* RuOF₄ adsorbed on the Ru (0001) facet: rev-vdW-DF2 adsorption-induced change in zero-point energy -0.02 eV, q_ads (Bader) -1.75 e, work-function difference between the surface with and without the adsorbate, one adsorbate per 1.02 nm² 1.15 eV, harmonic ν_max of the adsorbate 601 1/cm